Calculated properties

According to transition-state theory on PBEsol with r2SCAN+rVV10's prefactor, the Ti monomer at an A step (square microfacet) on Al(111) (remark: the same calculation in r2SCAN+rVV10 missed its lab check on barriers; the adatom is metastable, as it's lower once it enters or rearranges the surface) has an adatom jump rate per path on the terrace at 25 °C of 4.5e+10 s⁻¹ and an adatom jump rate per path on the terrace at 100 °C of 1.1e+11 s⁻¹.
According to transition-state theory on RPBE with PBEsol's prefactor, a single Cu adatom at an A step (with a square microfacet) of Pd(111) (remark: the same calculation in r2SCAN+rVV10 missed its lab check on barriers; the slab's magnetism may be an artefact) has an adatom jump rate per path on the terrace at 25 °C of 3.6e+10 s⁻¹ and an adatom jump rate per path on the terrace at 100 °C of 8.4e+10 s⁻¹.